Calculated properties

fully H-terminated diamond(111) (1 ML, one H per top-layer C), etch step (*C)3CH + CH3(g) → (*C)3C• + CH4(g) (CH3• taking H), 0.88 nm² surface cell
functional: HSE06-D3(BJ)//r2SCAN+rVV10 with a ωB97M-V cluster correction
remark: not checked against measurements
E_ads = E(surface + reactant) − E(surface) − E(reactant): -0.11 eV
energy of reaction for infinitely separated reactants and products: -0.23 eV
relative energy of the adsorbed product state (separated reactants = 0): -0.37 eV
E_des of the gaseous product: 0.14 eV

bare (110) surface of RuO2, ordered monolayer of the phosphonic acid C4H11O3P (R-PO(OH)2 → RPO3H* + H*, R = butyl, H* on a surface anion), 3.4 molecules per square nanometre, with 2 in the computational cell
functional: r2SCAN+rVV10 on rev-vdW-DF2 geometries
remark: not checked against measurements; r2SCAN+rVV10's magnetism here may be an artefact
work function of the bare surface: 5.62 eV

unpassivated germanium (100) in the p(2×2) tilted-dimer structure, surface Ge atom (bonded to 3 Ge, and to O of the adsorbate; 0.6 Å below the adsorbate-free surface's top heavy atom) beside the adsorbed product of the step AlMe2(OiPr) → AlMe(OiPr)* + Me*, 0.78 nm⁻² coverage
functional: HSE06 ΔSCF on r2SCAN+rVV10 geometries
remark: its lab check passed, but had no case like this; a 3p hole stands in for the 3d one; the product may have lower forms
binding energy Eb of the germanium 3d5/2 level with respect to the vacuum level of the surface without adsorbates (calibrated to one measured line): 34.40 eV
Ge 3d5/2 binding energy shift relative to the substrate peak: 0.58 eV

amorphous In-Zn oxide (In:Zn = 1:2), O atom (of a hydroxyl; neighbours Zn at 2.01 Å (which has 3 O), In at 2.12 Å (5 O), In at 2.62 Å (7 O); H at 0.993 Å; 0.99 Å from the defect) at an O vacancy holding two H (charge +2; as one H on metal and a hydroxyl; the missing O was bonded to 1 In and 3 Zn; nearest metals Zn at 1.9 Å, Zn at 2.0 Å, In at 2.2 Å, Zn at 2.2 Å and Zn at 2.8 Å)
functional: LAK on r2SCAN geometries
remark: such values missed their lab check; a learned potential made the glass; the sign means little, as η is near 1
electric quadrupole coupling constant C_Q of the O-17 nucleus: -4.82 MHz
asymmetry parameter of the nuclear quadrupole interaction: 0.96